DFT results

SCAN+rVV10 predicts that Sc3Hf3MnTeSe (P-6) (remark: doubtful: it includes the strain energy of another functional's geometry) has an energy of mixing from Sc3Hf3MnTe2 and Sc3Hf3MnSe2 in the P-62m structure of -3.986 meV/atom.